{"formula": "5.8 HF/nm² adsorbed on fluorinated α-Al2O3(0001) with an initial bridging-F coverage of 15.3 nm⁻²", "case": "removal of one surface atom as AlF3(g), simulation cell with a 1.37 nm² cross-section parallel to the surface", "xc": "rev-vdW-DF2//r2SCAN+rVV10", "remark": "not checked against measurements; a rebuilt layer, which a real surface needn't reach; an upper bound", "E_removal (easiest site found, any ligands from the surface) [eV]": 3.68}
{"formula": "amorphous InGaO_x (In/Ga = 1/5)", "case": "Ga atom (with a share of the trapped electrons; neighbours O at 1.90, 1.90 and 1.94 Å; nearest metal Ga at 2.66 Å; 1.47 Å from the defect) at an O vacancy (charge 0; the missing O was bonded to 1 In and 2 Ga; nearest metals Ga at 1.5 Å, Ga at 1.7 Å, In at 2.2 Å, Ga at 3.5 Å and Ga at 3.6 Å)", "xc": "r2SCAN", "remark": "not checked against measurements; a learned potential made the glass; with the core hole its sign may differ", "initial-state contribution to the Ga 1s binding energy shift from the average over Ga atoms in the defect-free film [eV]": 0.14, "defect-induced initial-state shift in the Ga 1s binding energy of the same atom [eV]": 0.29}